First-principles data

sphalerite ZnTe, ε_biax = -0.5% in the (001) plane by DFT (PBEsol) => computed band gap 1.3 eV; vs experiment: unstrained ZnTe (F-43m): band gap = 2.26 eV (bulk)
LaMgBN (space group P4/nmm) by PET-OMat-S (machine-learned potential) => volume 16 Å³ per atom
WC-type MoC by r2SCAN meta-GGA => volume 10 Å³ per atom
wurtzite ZnO (space group P63mc), +1.2% biaxial strain in the (0001) plane by DFT (PBEsol) => electron effective mass 0.14 electron masses; vs experiment: unstrained ZnO (wurtzite, P63mc): electron mass = 0.24 m_e
cubic NbFe2Al (space group Fm-3m), same cell size and shape as NbRu2Al by DFT (PBEsol) => largest spin moment on one atom 0.000 μB
trigonal Y2O2S (space group P-3m1), same cell size and shape as La2O2S by r2SCAN meta-GGA => computed smallest direct gap 2.995 eV
hexagonal AgCu2Sn (space group P-6m2) by PET-OMat-S (machine-learned potential) => volume 18 Å³ per atom
tetragonal AlIn2P2As (space group I-4m2) by DFT (PBEsol) (remark: doubtful) => static dielectric constant 14